Calculated properties

trigonal BiGeTeO<sub>6</sub> (space group P-31c)
functional: HSE06
calculated direct gap E<sub>g</sub>^dir: 1.14 eV
calculated SOC-corrected band gap: 0.87 eV

tetragonal YAu<sub>2</sub>Zn<sub>4</sub> (space group P4<sub>2</sub>/mnm)
functional: r²SCAN
gold electric field gradient (V<sub>zz</sub>): 19.6 ×10²¹ V/m²
EFG asymmetry (Au): 0.55
modulus of the gold nuclear quadrupole coupling e²Qq/h: 260 MHz
frequency of the uppermost Au NQR line: 136 MHz

zircon (ZrSiO<sub>4</sub>), F–F complex (F<sub>O</sub>–F<sub>O</sub>)
functional: HSE06
remark: F_O–F_O(0) is lower with its parts further apart; the host may rearrange around F_O–F_O(0)
trap level E<sub>t</sub> − E<sub>v</sub> (2+/0): 4.92 eV
trap depth E<sub>c</sub> − E<sub>t</sub> (2+/0): 1.55 eV

cubic RuTe<sub>2</sub> (space group Pa-3)
functional: HSE06 + spin-orbit coupling
undoped thermopower S at 600 K with relaxation time inversely proportional to the DOS: -573 uV/K
undoped thermopower S at 900 K with relaxation time inversely proportional to the DOS: -368 uV/K

tetragonal Y<sub>4</sub>Si<sub>2</sub>O<sub>7</sub>S<sub>3</sub> (space group I4<sub>1</sub>/amd), conduction electrons
functional: r2SCAN + spin-orbit coupling
Seebeck coefficient α for a doping density of 1e+21/cm³ at 300 K: -18 uV/K

tetragonal Ti<sub>5</sub>Co<sub>4</sub>Au (space group P4/mmm)
functional: r²SCAN
gold electric field gradient (V<sub>zz</sub>): -13.2 ×10²¹ V/m²
EFG asymmetry (Au): 0.00
modulus of the gold nuclear quadrupole coupling e²Qq/h: 174 MHz
frequency of the uppermost Au NQR line: 87.1 MHz

hexagonal VCo<sub>7</sub> (space group P-6m2)
functional: r²SCAN
Pugh ratio (K/G): 2.13

PaV3O6 (space group R3)
functional: r2SCAN + spin-orbit coupling
magnetocrystalline anisotropy energy per unit volume: -0.086 MJ/m³
magnetocrystalline anisotropy energy: -0.021 meV per magnetic atom

monoclinic GaNpSn<sub>2</sub>Br<sub>8</sub> (space group P2/m)
functional: r2SCAN+rVV10 shifted to the HSE06 gap
index of refraction along b at a wavelength of 589 nm: 2.21
refractive index at 589 nm at 19° to the c axis: 2.23
principal refractive index at 589 nm (20° from a): 2.27

rhombohedral Pd<sub>2</sub>PtAg (space group R3m)
functional: r2SCAN + spin-orbit coupling
Pt orbital magnetic moment (spin quantization axis along c): 0.053 μ_B
orbital magnetic moment of platinum with spins along the a axis: 0.109 μ_B

tetragonal ScIr<sub>2</sub>Si<sub>2</sub> (space group I4/mmm), 193Ir Mössbauer spectroscopy
functional: r²SCAN
quadrupole splitting (QS) at the Ir site: 0.33 mm/s
iridium electric field gradient (V<sub>zz</sub>): 2.14 ×10²¹ V/m²
EFG asymmetry (Ir): 0.00

tetragonal LaAuBi<sub>2</sub> (space group P4/nmm)
functional: r2SCAN+rVV10
gold electric field gradient (V<sub>zz</sub>): -3.73 ×10²¹ V/m²
EFG asymmetry (Au): 0.00